adsorbed MoOF4 on Mo(110) with preadsorbed CO at 10.7 per nm², 1.12 nm² cell
functional: rev-vdW-DF2
remark: this method missed its lab check on clean surfaces; a ligand has nearly left the adsorbed molecule
adsorption energy (negative values indicate binding): -0.92 eV